Computed values

We ran one-shot HSE06 on r2SCAN+rVV10 orbitals and geometries on an isolated slab with 7 metal-atom layers built from bulk ferroelectric Pca21 ZrO$_2$ in the (010) orientation (polar axis along c, clean surfaces) (remark: not checked against measurements; the k-mesh can miss a band edge) and found that its ionisation energy (face with the higher vacuum level) is 8.12 eV, its ionisation energy (face with the lower vacuum level) is 7.99 eV, its electron affinity (face with the higher vacuum level) is 3.08 eV, its electron affinity (face with the lower vacuum level) is 2.95 eV and its calculated band gap (counting any surface states) is 5.03 eV. We ran r2SCAN+rVV10 on a free-standing HfO$_2$ slab (parent phase: monoclinic P21/c, orientation: (-111), cation layers: 5) (pristine surface, (2×1) cell) (remark: the same calculation in HSE06 missed its lab check; the k-mesh can miss a band edge) and found that its ionisation energy (from the bulk band edge, mean of both faces) is 7.29 eV. When a (001)-cut slab of alpha-PbO$_2$-type TiO$_2$ (Pbcn) with 6 cationic layers and vacuum on both sides (indices in the a, b, c = 4.5, 5.5, 4.9 Å setting, adsorbate-free) is calculated with HSE06 on r2SCAN+rVV10 geometries (remark: not checked against measurements; the k-mesh can miss a band edge), the ionisation energy (mean of both faces) is 8.00 eV, the electron affinity (mean of both faces) is 3.90 eV and the calculated band gap (counting any surface states) is 4.10 eV. We ran r2SCAN+rVV10 on a free-standing (001) slab of antipolar orthorhombic (Pbca) Hf$_{0.5}$Zr$_{0.5}$O$_2$ with 6 cation layers (indexed with a = 10.0 Å, b = 5.2 Å, c = 5.1 Å, alternating Hf/Zr planes, +1.5% in-plane biaxial strain, unpassivated) (remark: not checked against measurements; the k-mesh can miss a band edge) and found that its ionisation energy (mean of both faces) is 8.07 eV, its electron affinity (mean of both faces) is 3.95 eV and its calculated band gap (counting any surface states) is 4.13 eV.